{"formula": "α-cristobalite SiO2(101) with 4.9 single silanols per nm²", "case": "etch step (*NH)(*O)2SiF + H2O(g) → (*NH)(*O)SiF(OH) + *OH (H2O breaking the Si-O back bond; NH in place of one of the site's O neighbours), 1.63 nm² cell", "xc": "HSE06-D3(BJ)//r2SCAN+rVV10", "remark": "not checked against measurements", "adsorption energy E_ads before reaction (negative = exothermic) [eV]": -0.65, "energy change on forming the product from the separated reactants [eV]": 0.03, "ΔE_rxn (separated reactants → product, best site found) [eV]": -0.06}
{"formula": "Si(111) with a single hydrogen atom chemisorbed on each first-layer silicon atom", "case": "etch step (*Si)3Si• + CCl4(g) → (*Si)3SiCl + CCl3(g) (the dangling bond taking Cl from CCl4), 1.15 nm² cell", "xc": "r2SCAN+rVV10", "remark": "not checked against measurements", "adsorption energy E_ads before reaction (negative = exothermic) [eV]": -0.38, "energy of the separated products relative to the separated reactants [eV]": -1.48, "ΔE (separated reactants → adsorbed products) [eV]": -1.74, "desorption energy of the gas-phase product [eV]": 0.26}